DFT results

formula, case, method, remark, "energy relative to the average O site, charge +2 [eV]"
an O vacancy in amorphous In-Ga-Zn oxide (In:Ga:Zn = 2:1:3), mean over O sites bonded to 3 In + 1 Zn, r2SCAN meta-GGA, a learned potential made the glass; not checked against measurements, -0.08